Simulation summary

1. Ba4GaSbO8 (Cmmm), (010) surface: r2SCAN E_surf 0.5 J/m2
2. Ru5Zr2Si3(10-17) (R-3m, no. 166): r2SCAN E_surf 2.2 J/m2
3. silicon chloride trifluoride(40-1) (P21, no. 4): r2SCAN+rVV10 E_surf 0.1 J/m2
4. elemental phosphorus(201) (C2/m, no. 12): r2SCAN+D4 E_surf 0.1 J/m2
5. VHfO4(11-1) (P2/c, no. 13): r2SCAN E_surf 1.1 J/m2
6. SnIn2Te(102) (I-42d, no. 122): r2SCAN E_surf 0.4 J/m2
7. C54 titanium disilicide(311): r2SCAN E_surf 1.8 J/m2
8. Zn3LiRbO4(010) (Cm, no. 8): r2SCAN E_surf 0.9 J/m2
9. Ag2Ba2O5(001) (Pna21, no. 33): r2SCAN+U+rVV10 E_surf 0.7 J/m2
10. Si3As4 (P-43m), (100) surface: r2SCAN E_surf 0.6 J/m2
11. strontium selenate(001) (I41/a, no. 88): r2SCAN E_surf 0.5 J/m2
12. ZnTi2Ge3(113) (Amm2, no. 38): r2SCAN E_surf 1.3 J/m2
13. In2Ba3O6(100) (I4/mmm, no. 139): r2SCAN E_surf 0.8 J/m2
14. NbCs3Cl8(10-12) (P63mc, no. 186): r2SCAN+rVV10 E_surf 0.2 J/m2
15. Nb7LaO12(101) (P21/c, no. 14): r2SCAN E_surf 1.5 J/m2
16. Bi2GeS4(0001) (R-3m, no. 166): r2SCAN+rVV10 E_surf 0.1 J/m2